Computed values

melt-quenched amorphous InGaZnO₄ (quench rate 3 K/ps), Ga atom (neighbours O at 1.83, 1.88, 1.88 and 1.88 Å; nearest metal In at 3.18 Å; 2.4 Å from the defect) at interstitial H (charge 0; as H on metal; nearest metals Zn at 1.8 Å, Ga at 2.1 Å, Ga at 2.4 Å, Ga at 2.6 Å and Ga at 3.3 Å)
functional: r²SCAN
remark: a learned potential made the glass; the structure isn't a minimum in HSE06; this form is never the stable one in HSE06
net s spin on the atom (in its PAW sphere): -0.002 electrons
net p spin on the atom (in its PAW sphere): -0.005 electrons
net d spin on the atom (in its PAW sphere): 0.000 electrons